DFT results

Calculations on a single Sb adatom at a close-packed step on the Ta(110) surface with r²SCAN+rVV10 (remark: this method missed its lab check on barriers; the slab's magnetism may be an artefact) yield a diffusion barrier for hopping along the lower step edge of 0.650 eV.
Calculations on a lone Zn adatom at an A-type step edge on the Zn(0001) surface with RPBE (remark: the same calculation in r2SCAN+rVV10 missed its lab check on barriers) yield a diffusion barrier for hopping along the lower step edge of 0.139 eV, an Ea for step descent by hopping (initial state at the upper step edge) of 0.039 eV and a step-descent barrier by exchange, from the upper step edge of 0.169 eV.
With r²SCAN+rVV10, we obtain for an isolated Ta adatom at the A-type step (square microfacet) of Pd(111) (remark: this method missed its lab check on barriers; the adatom is metastable, as it's lower once it enters or rearranges the surface; the slab's magnetism may be an artefact) a diffusion barrier for hopping along the lower step edge of 0.866 eV, an excess energy of the hop-down transition state over the terrace-hop transition state of 1.685 eV and a step-edge (Ehrlich–Schwoebel) barrier for interlayer exchange, descent saddle minus terrace saddle of 0.205 eV.
Calculations on a single Al adatom at a close-packed step on the V(110) surface with RPBE (remark: the same calculation in r2SCAN+rVV10 missed its lab check on barriers) yield a diffusion barrier for hopping along the lower step edge of 0.227 eV, an Ea for step descent by hopping (initial state at the upper step edge) of 0.989 eV and a step-descent barrier by exchange, from the upper step edge of 0.155 eV.